Crystal; Symmetry; Method; Remark; top zone-centre optical mode [cm^-1]
FrSnTe3; #2; PET-MAD-S 1.6 (machine-learned potential); without LO-TO splitting; 197
Au2BaGaMg; #119; PET-MAD-S 1.6 (machine-learned potential); "doubtful: it relaxed to a cell whose proportions differ from the given one's by over 8%; without LO-TO splitting"; 238
Ca2LaRh; #63; DFT-PBEsol; without LO-TO splitting; 199
Co3Fe5Pd2; #123; DFT (r2SCAN); without LO-TO splitting; 299
GaIn4Sc5; #123; DFT-PBEsol; without LO-TO splitting; 211
AgScY2; #123; DFT-PBEsol; without LO-TO splitting; 177
AgSr2Zn; #123; DFT (LDA); without LO-TO splitting; 137
HfNb2P; #63; DFT-PBEsol; without LO-TO splitting; 405
Ni5GeS2; I4/mmm; rVV10; without LO-TO splitting; 342
Pd2Sc3Zn3; #189; MACE-MPA-0 (machine-learned potential); without LO-TO splitting; 219
Hf3Mn2Fe; P4/mmm; SevenNet-l3i5 (machine-learned potential); without LO-TO splitting; 250
MgSn5Te6; C2/m; PET-OMAD-S (machine-learned potential); without LO-TO splitting; 173